Computed values

We ran HSE06 on P on the N site in beta-Si3N4 (charge +1, spin 1/2, on the N site with 3 Si at a mean 1.73 Å, about C3h symmetry, nucleus: N with 3 Si at 1.76 Å, 2.78 Å from the atom with the most spin, mean of 2 alike) (remark: this charge is never the stable one) and found that its ¹⁴N A-tensor eigenvalue of smallest magnitude is 11.2 MHz, its principal component of A(¹⁴N) with the second-largest magnitude is 11.2 MHz, its largest-magnitude principal value of the ¹⁴N hyperfine tensor is 29.6 MHz and its core polarisation term of the ¹⁴N isotropic HFCC is -5.92 MHz.
We ran HSE06 on F in an interstitial position complexed with O on the N site in GaN (gallium nitride) (charge +1, spin 1/2, about C1 symmetry, nucleus: N with 4 Ga at 1.93 to 1.96 Å, 2.77 Å from the atom with the most spin) (remark: this charge is never the stable one) and found that its ¹⁴N A-tensor eigenvalue of smallest magnitude is 8.44 MHz, its principal component of A(¹⁴N) with the second-largest magnitude is 8.56 MHz, its largest-magnitude principal value of the ¹⁴N hyperfine tensor is 20.3 MHz and its core polarisation term of the ¹⁴N isotropic HFCC is -3.78 MHz.
We ran HSE06 on a N-site vacancy complexed with C on the N site in AlN (aluminum nitride) (charge -1, spin 1/2, about Cs symmetry, nucleus: N with 4 Al at 1.87 to 1.89 Å, 4.49 Å from the atom with the most spin) and found that its ¹⁴N A-tensor eigenvalue of smallest magnitude is 22.5 MHz, its principal component of A(¹⁴N) with the second-largest magnitude is 22.7 MHz, its largest-magnitude principal value of the ¹⁴N hyperfine tensor is 29.9 MHz and its core polarisation term of the ¹⁴N isotropic HFCC is -1.93 MHz.